formula & space group & functional & remark & result \\
\hline
LaYAgAl & P4mm & SevenNet-0 (machine-learned potential) & - & arithmetic mean of the Voigt and Reuss shear moduli 11.49 GPa; Hill Young's modulus EH 32.03 GPa; C11 56.68 GPa; C12 42.60 GPa; C13 48.78 GPa; C33 65.08 GPa \\
HfZrH4S4 & #12 & rev-vdW-DF2 & - & arithmetic mean of the Voigt and Reuss shear moduli 11.76 GPa; Hill Young's modulus EH 28.52 GPa; highest Γ-point phonon frequency of the simulation cell 4312 cm⁻¹; Poisson's ratio (Voigt–Reuss–Hill average) 0.212 \\
TaNO & I41md & SevenNet-l3i5 (machine-learned potential) & - & arithmetic mean of the Voigt and Reuss shear moduli 55.04 GPa; Hill Young's modulus EH 152.0 GPa; C11 434.7 GPa; C12 130.7 GPa; C13 161.4 GPa; C33 225.7 GPa \\
La2Zn2SiGe & #12 & PET-OMAD-S (machine-learned potential) & - & arithmetic mean of the Voigt and Reuss shear moduli 46.76 GPa; Hill Young's modulus EH 115.8 GPa; highest Γ-point phonon frequency of the simulation cell 329.9 cm⁻¹; mixing energy relative to LaZnSi and LaZnGe in the P63/mmc structure -2.023 meV atom⁻¹; Poisson's ratio (Voigt–Reuss–Hill average) 0.238; longitudinal acoustic velocity (polycrystalline average) 4.609 km s⁻¹ \\
Sr7CaNi4 & P1 & PET-OMat-S (machine-learned potential) & - & arithmetic mean of the Voigt and Reuss shear moduli 10.41 GPa; Hill Young's modulus EH 25.35 GPa; highest Γ-point phonon frequency of the simulation cell 216.8 cm⁻¹; mixing energy relative to Ca2Ni and Sr2Ni in the C2/m structure 3.879 meV atom⁻¹; Poisson's ratio (Voigt–Reuss–Hill average) 0.218; longitudinal acoustic velocity (polycrystalline average) 2.858 km s⁻¹ \\
Ir2PtCo3 & P4/mmm & DFT-r2SCAN & doubtful & arithmetic mean of the Voigt and Reuss shear moduli 114.8 GPa; Hill Young's modulus EH 297.1 GPa; C11 444.2 GPa; C12 87.12 GPa; C13 193.3 GPa; C33 326.8 GPa \\
Fe2Pd6Ag & #12 & PET-OMat-S (machine-learned potential) & - & arithmetic mean of the Voigt and Reuss shear moduli 49.92 GPa; Hill Young's modulus EH 134.0 GPa; Poisson's ratio (Voigt–Reuss–Hill average) 0.342; longitudinal acoustic velocity (polycrystalline average) 4.440 km s⁻¹; transverse acoustic velocity vT in polycrystalline form 2.175 km s⁻¹; θD from elastic constants 294.9 K \\
In3TeSeS2 & #2 & PET-OMat-S (machine-learned potential) & - & arithmetic mean of the Voigt and Reuss shear moduli 21.41 GPa; Hill Young's modulus EH 54.02 GPa; highest Γ-point phonon frequency of the simulation cell 218.0 cm⁻¹; mixing energy relative to In3Se2S2 and In3Te2S2 in the C2/m structure 4.362 meV atom⁻¹; Poisson's ratio (Voigt–Reuss–Hill average) 0.261; longitudinal acoustic velocity (polycrystalline average) 3.445 km s⁻¹ \\
VCo4Al5 & #123 & SevenNet-0 (machine-learned potential) & - & arithmetic mean of the Voigt and Reuss shear moduli 61.70 GPa; Hill Young's modulus EH 165.6 GPa; C11 224.8 GPa; C12 150.1 GPa; C13 152.7 GPa; C33 216.3 GPa \\
ZrTi3Ni4Ge4 & #215 & DFT-HSE06 & - & arithmetic mean of the Voigt and Reuss shear moduli 93.07 GPa; Hill Young's modulus EH 233.9 GPa; mixing energy relative to TiNiGe and ZrNiGe in the F-43m structure 17.66 meV atom⁻¹; Poisson's ratio (Voigt–Reuss–Hill average) 0.256; longitudinal acoustic velocity (polycrystalline average) 6.404 km s⁻¹; transverse acoustic velocity vT in polycrystalline form 3.666 km s⁻¹ \\
Sc8Si4TeSe3 & R-3m & DFT-PBEsol & - & arithmetic mean of the Voigt and Reuss shear moduli 42.09 GPa; Hill Young's modulus EH 107.4 GPa; C11 125.9 GPa; C12 49.44 GPa; C13 60.21 GPa; C33 129.2 GPa \\
Cs4IrS3O & #1 & SevenNet-0 (machine-learned potential) & not the ground state & arithmetic mean of the Voigt and Reuss shear moduli 6.10 GPa; Hill Young's modulus EH 15.80 GPa; highest Γ-point phonon frequency of the simulation cell 669.2 cm⁻¹; mixing energy relative to Cs4IrO4 and Cs4IrS4 in the C2/m structure 46.71 meV atom⁻¹; Poisson's ratio (Voigt–Reuss–Hill average) 0.295; longitudinal acoustic velocity (polycrystalline average) 2.148 km s⁻¹ \\
V10Co & #12 & SevenNet-l3i5 (machine-learned potential) & - & arithmetic mean of the Voigt and Reuss shear moduli 52.85 GPa; Hill Young's modulus EH 144.2 GPa; Poisson's ratio (Voigt–Reuss–Hill average) 0.364; longitudinal acoustic velocity (polycrystalline average) 6.160 km s⁻¹; transverse acoustic velocity vT in polycrystalline form 2.848 km s⁻¹; θD from elastic constants 404.5 K \\
ScPtAl & Pnma & SevenNet-l3i5 (machine-learned potential) & - & arithmetic mean of the Voigt and Reuss shear moduli 20.29 GPa; Hill Young's modulus EH 57.86 GPa; Poisson's ratio (Voigt–Reuss–Hill average) 0.426; longitudinal acoustic velocity (polycrystalline average) 4.351 km s⁻¹; transverse acoustic velocity vT in polycrystalline form 1.565 km s⁻¹; θD from elastic constants 202.6 K \\
CdAl4SbP3Se & #6 & PET-OMAD-S (machine-learned potential) & - & arithmetic mean of the Voigt and Reuss shear moduli 31.30 GPa; Hill Young's modulus EH 81.37 GPa; highest Γ-point phonon frequency of the simulation cell 434.0 cm⁻¹; Poisson's ratio (Voigt–Reuss–Hill average) 0.300; longitudinal acoustic velocity (polycrystalline average) 5.461 km s⁻¹; transverse acoustic velocity vT in polycrystalline form 2.919 km s⁻¹ \\
Zn5SSe3Te & #160 & MACE-MPA-0 (machine-learned potential) & - & arithmetic mean of the Voigt and Reuss shear moduli 24.03 GPa; Hill Young's modulus EH 62.76 GPa; C11 91.55 GPa; C12 36.91 GPa; C13 31.06 GPa; C33 104.4 GPa \\
Zr4AsSeS4 & #8 & SevenNet-0 (machine-learned potential) & - & arithmetic mean of the Voigt and Reuss shear moduli 27.10 GPa; Hill Young's modulus EH 70.29 GPa; highest Γ-point phonon frequency of the simulation cell 303.5 cm⁻¹; mixing energy relative to Zr4AsSe5 and Zr4AsS5 in the C2/m structure -3.928 meV atom⁻¹; Poisson's ratio (Voigt–Reuss–Hill average) 0.297; longitudinal acoustic velocity (polycrystalline average) 4.417 km s⁻¹ \\
Ti4Zn2AlGa5 & Cm & PET-OMAD-S (machine-learned potential) & - & arithmetic mean of the Voigt and Reuss shear moduli 69.00 GPa; Hill Young's modulus EH 170.2 GPa; highest Γ-point phonon frequency of the simulation cell 334.8 cm⁻¹; mixing energy relative to Ti2ZnAl3 and Ti2ZnGa3 in the Cmmm structure -2.040 meV atom⁻¹; Poisson's ratio (Voigt–Reuss–Hill average) 0.234; longitudinal acoustic velocity (polycrystalline average) 5.545 km s⁻¹ \\
potassium germyl & #11 & PET-OMat-S+D3(BJ) (machine-learned potential) & - & arithmetic mean of the Voigt and Reuss shear moduli 8.26 GPa; Hill Young's modulus EH 20.22 GPa; Poisson's ratio (Voigt–Reuss–Hill average) 0.224; longitudinal acoustic velocity (polycrystalline average) 3.132 km s⁻¹; transverse acoustic velocity vT in polycrystalline form 1.868 km s⁻¹; θD from elastic constants 243.8 K \\
SrPdSi3 & #107 & PET-OMAD-S (machine-learned potential) & - & arithmetic mean of the Voigt and Reuss shear moduli 43.06 GPa; Hill Young's modulus EH 111.4 GPa; C11 129.8 GPa; C12 73.18 GPa; C13 64.27 GPa; C33 143.6 GPa \\
K5LiSbAs & #160 & MACE-MPA-0 (machine-learned potential) & - & arithmetic mean of the Voigt and Reuss shear moduli 6.50 GPa; Hill Young's modulus EH 17.07 GPa; highest Γ-point phonon frequency of the simulation cell 488.5 cm⁻¹; mixing energy relative to K5LiSb2 and K5LiAs2 in the R-3m structure 1.939 meV atom⁻¹; Poisson's ratio (Voigt–Reuss–Hill average) 0.314 \\
In5AlAs4Sb2 & #6 & PET-OMAD-S (machine-learned potential) & - & arithmetic mean of the Voigt and Reuss shear moduli 23.65 GPa; Hill Young's modulus EH 61.37 GPa; highest Γ-point phonon frequency of the simulation cell 335.8 cm⁻¹; Poisson's ratio (Voigt–Reuss–Hill average) 0.297; empirically estimated Vickers hardness 3.572 GPa; longitudinal acoustic velocity (polycrystalline average) 3.899 km s⁻¹ \\
Nb2Sn & I4/mmm & MACE-MPA-0 (machine-learned potential) & - & arithmetic mean of the Voigt and Reuss shear moduli 73.29 GPa; Hill Young's modulus EH 191.3 GPa; C11 229.1 GPa; C12 144.5 GPa; C13 110.6 GPa; C33 282.5 GPa \\
cesium lead iodide dibromide & #36 & DFT-PBEsol & - & arithmetic mean of the Voigt and Reuss shear moduli 6.38 GPa; Hill Young's modulus EH 16.95 GPa; highest Γ-point phonon frequency of the simulation cell 138.7 cm⁻¹; mixing energy relative to CsPbI3 and CsPbBr3 in the Cmcm structure 3.551 meV atom⁻¹; Poisson's ratio (Voigt–Reuss–Hill average) 0.328; longitudinal acoustic velocity (polycrystalline average) 2.185 km s⁻¹ \\
V2WMo2 & #166 & MACE-MPA-0 (machine-learned potential) & - & arithmetic mean of the Voigt and Reuss shear moduli 93.26 GPa; Hill Young's modulus EH 252.0 GPa; C11 391.0 GPa; C12 207.0 GPa; C13 236.7 GPa; C33 397.9 GPa \\
MgCo2AsP & #42 & MACE-MPA-0 (machine-learned potential) & - & arithmetic mean of the Voigt and Reuss shear moduli 25.43 GPa; Hill Young's modulus EH 71.31 GPa; mixing energy relative to MgCo2P2 and MgCo2As2 in the I4/mmm structure 10.82 meV atom⁻¹; Poisson's ratio (Voigt–Reuss–Hill average) 0.402; longitudinal acoustic velocity (polycrystalline average) 5.125 km s⁻¹; transverse acoustic velocity vT in polycrystalline form 2.073 km s⁻¹ \\
Cs2MgBr3Cl & #71 & MACE-MPA-0+D3(BJ) (machine-learned potential) & - & arithmetic mean of the Voigt and Reuss shear moduli 8.47 GPa; Hill Young's modulus EH 22.16 GPa; highest Γ-point phonon frequency of the simulation cell 208.7 cm⁻¹; mixing energy relative to Cs2MgCl4 and Cs2MgBr4 in the I4/mmm structure -4.184 meV atom⁻¹; Poisson's ratio (Voigt–Reuss–Hill average) 0.308; longitudinal acoustic velocity (polycrystalline average) 2.819 km s⁻¹ \\
Sr4Ca6PdIr3 & #1 & PET-MAD-S 1.6 (machine-learned potential) & - & arithmetic mean of the Voigt and Reuss shear moduli 15.59 GPa; Hill Young's modulus EH 40.15 GPa; highest Γ-point phonon frequency of the simulation cell 225.9 cm⁻¹; mixing energy relative to Sr2Ca3Ir2 and Sr2Ca3Pd2 in the C2/m structure -8.265 meV atom⁻¹; Poisson's ratio (Voigt–Reuss–Hill average) 0.288; longitudinal acoustic velocity (polycrystalline average) 3.222 km s⁻¹ \\
ZrSn2S2Se4 & #8 & PET-MAD-S 1.6+D3(BJ) (machine-learned potential) & - & arithmetic mean of the Voigt and Reuss shear moduli 19.56 GPa; Hill Young's modulus EH 49.48 GPa; Poisson's ratio (Voigt–Reuss–Hill average) 0.265 \\
HgZn4STe4 & #160 & PET-OMat-S (machine-learned potential) & - & arithmetic mean of the Voigt and Reuss shear moduli 18.62 GPa; Hill Young's modulus EH 48.80 GPa; C11 69.33 GPa; C12 29.97 GPa; C13 25.55 GPa; C33 85.92 GPa \\
HfTa2MoC3 & R3m & SevenNet-l3i5 (machine-learned potential) & - & arithmetic mean of the Voigt and Reuss shear moduli 89.13 GPa; Hill Young's modulus EH 237.7 GPa; C11 372.9 GPa; C12 189.7 GPa; C13 165.4 GPa; C33 354.3 GPa \\
RaSr2F6 & #139 & DFT-PBEsol & - & arithmetic mean of the Voigt and Reuss shear moduli 29.13 GPa; Hill Young's modulus EH 76.14 GPa; C11 99.50 GPa; C12 47.65 GPa; C13 45.42 GPa \\